Simulation summary

[DFT (r2SCAN)] Nd3CuGeS7 (P63): highest phonon frequency = 437 cm-1, highest longitudinal phonon frequency at gamma = 437 cm-1, mean phonon frequency = 200 cm-1, Debye temperature of the mean phonon frequency = 384 K, widest phonon gap = 52 cm-1, zero point energy = 37.2 meV/atom
[DFT (r2SCAN)] SrPd3O4 (strontium palladium oxide) (Pm-3n) (remark: may be too low, without LO-TO splitting): highest phonon frequency = 542 cm-1
[DFT (r2SCAN)] yttrium oxytungstate (P42/mnm): highest phonon frequency = 842 cm-1, mean phonon frequency = 346 cm-1, Debye temperature of the mean phonon frequency = 664 K, widest phonon gap = 70 cm-1, zero point energy = 64.4 meV/atom, isochoric specific heat at 298 K = 0.380 J/(g K)
[DFT (r2SCAN)] dihafnium silicide (I4/mcm): highest phonon frequency = 350 cm-1, mean phonon frequency = 192 cm-1, Debye temperature of the mean phonon frequency = 368 K, widest phonon gap = 98 cm-1, zero point energy = 35.7 meV/atom, isochoric specific heat at 298 K = 0.178 J/(g K)
[r2SCAN+rVV10] TiSnO3 (titanium tin oxide) (P21/m): highest phonon frequency = 851 cm-1, highest longitudinal phonon frequency at gamma = 851 cm-1, mean phonon frequency = 337 cm-1, Debye temperature of the mean phonon frequency = 646 K, widest phonon gap = 0 cm-1, zero point energy = 62.6 meV/atom
[DFT (r2SCAN)] PbTaF7 (lead tantalum fluoride) (P21/m): highest phonon frequency = 661 cm-1, highest longitudinal phonon frequency at gamma = 661 cm-1, mean phonon frequency = 271 cm-1, Debye temperature of the mean phonon frequency = 519 K, widest phonon gap = 62 cm-1, zero point energy = 50.3 meV/atom
[DFT (r2SCAN)] thallium(I) metavanadate (Pbcm): highest phonon frequency = 982 cm-1, highest longitudinal phonon frequency at gamma = 982 cm-1, mean phonon frequency = 326 cm-1, Debye temperature of the mean phonon frequency = 625 K, widest phonon gap = 152 cm-1, zero point energy = 60.6 meV/atom
[r2SCAN+U+rVV10] PaTiI6 (protactinium titanium iodide) (P-31m): highest phonon frequency = 206 cm-1, highest longitudinal phonon frequency at gamma = 204 cm-1, mean phonon frequency = 91 cm-1, Debye temperature of the mean phonon frequency = 175 K, widest phonon gap = 11 cm-1, zero point energy = 17.0 meV/atom
[r2SCAN+U+rVV10] Na3Fe2Cl8 (sodium iron chloride) (C2/m) (remark: has imaginary modes; may be too low, without LO-TO splitting): highest phonon frequency = 368 cm-1
[r2SCAN+U] Ag2NiF6 (silver nickel fluoride) (P42/mnm) (remark: has imaginary modes; may be too low, without LO-TO splitting): highest phonon frequency = 498 cm-1
[r2SCAN+rVV10] SnSbBS4 (P21): highest phonon frequency = 915 cm-1, highest longitudinal phonon frequency at gamma = 915 cm-1, mean phonon frequency = 258 cm-1, Debye temperature of the mean phonon frequency = 495 K, widest phonon gap = 387 cm-1, zero point energy = 48.0 meV/atom
[DFT (r2SCAN)] Nd3MnAlS7 (neodymium manganese aluminum sulfide) (P63): highest phonon frequency = 492 cm-1, highest longitudinal phonon frequency at gamma = 491 cm-1, mean phonon frequency = 203 cm-1, Debye temperature of the mean phonon frequency = 390 K, widest phonon gap = 66 cm-1, zero point energy = 37.8 meV/atom
[r2SCAN+rVV10] VO(S2O7)(SO4) (P-1) (remark: may be too low, without LO-TO splitting): highest phonon frequency = 1317 cm-1
[DFT (r2SCAN)] Ba4MnGa2S6F4 (Cmce): highest phonon frequency = 407 cm-1, highest longitudinal phonon frequency at gamma = 405 cm-1, mean phonon frequency = 184 cm-1, Debye temperature of the mean phonon frequency = 352 K, widest phonon gap = 0 cm-1, zero point energy = 34.2 meV/atom
[r2SCAN+U] lanthanum orthoferrite (LaFeO3): highest phonon frequency = 666 cm-1, mean phonon frequency = 305 cm-1, Debye temperature of the mean phonon frequency = 586 K, widest phonon gap = 49 cm-1, zero point energy = 56.8 meV/atom, isochoric specific heat at 298 K = 0.420 J/(g K)
[DFT (r2SCAN)] CrVO4-type indium orthophosphate: highest phonon frequency = 1202 cm-1, highest longitudinal phonon frequency at gamma = 1202 cm-1, mean phonon frequency = 482 cm-1, Debye temperature of the mean phonon frequency = 924 K, widest phonon gap = 223 cm-1, zero point energy = 89.6 meV/atom
[r2SCAN+rVV10] Tl2PaI2Cl4 (C2/m): highest phonon frequency = 305 cm-1, highest longitudinal phonon frequency at gamma = 305 cm-1, mean phonon frequency = 98 cm-1, Debye temperature of the mean phonon frequency = 187 K, widest phonon gap = 75 cm-1, zero point energy = 18.2 meV/atom
[DFT (r2SCAN)] barium orthotellurate (R-3): highest phonon frequency = 667 cm-1, mean phonon frequency = 284 cm-1, Debye temperature of the mean phonon frequency = 546 K, widest phonon gap = 61 cm-1, zero point energy = 52.9 meV/atom, isochoric specific heat at 298 K = 0.324 J/(g K)
[r2SCAN+rVV10] rock-salt RbH (Fm-3m): highest phonon frequency = 766 cm-1, highest longitudinal phonon frequency at gamma = 766 cm-1, mean phonon frequency = 322 cm-1, Debye temperature of the mean phonon frequency = 618 K, widest phonon gap = 376 cm-1, zero point energy = 59.9 meV/atom
[DFT (r2SCAN)] Ca2MnGaS5 (calcium manganese gallium sulfide) (Cmc21) (remark: may be too low, without LO-TO splitting): highest phonon frequency = 409 cm-1
[DFT (r2SCAN)] YAg2CuF8 (yttrium silver copper fluoride) (P-1) (remark: has imaginary modes; may be too low, without LO-TO splitting): highest phonon frequency = 537 cm-1
[DFT (r2SCAN)] MgB9N (R-3m): highest phonon frequency = 1212 cm-1, mean phonon frequency = 692 cm-1, Debye temperature of the mean phonon frequency = 1327 K, widest phonon gap = 89 cm-1, zero point energy = 128.7 meV/atom, isochoric specific heat at 298 K = 0.928 J/(g K)
[DFT (r2SCAN)] defect chalcopyrite zinc gallium sulfide (I-4): highest phonon frequency = 396 cm-1, highest longitudinal phonon frequency at gamma = 396 cm-1, mean phonon frequency = 228 cm-1, Debye temperature of the mean phonon frequency = 438 K, widest phonon gap = 37 cm-1, zero point energy = 42.4 meV/atom
[DFT (r2SCAN)] Cu2In2O5 (copper indium oxide) (Pna21): highest phonon frequency = 636 cm-1, highest longitudinal phonon frequency at gamma = 636 cm-1, mean phonon frequency = 325 cm-1, Debye temperature of the mean phonon frequency = 623 K, widest phonon gap = 30 cm-1, zero point energy = 60.4 meV/atom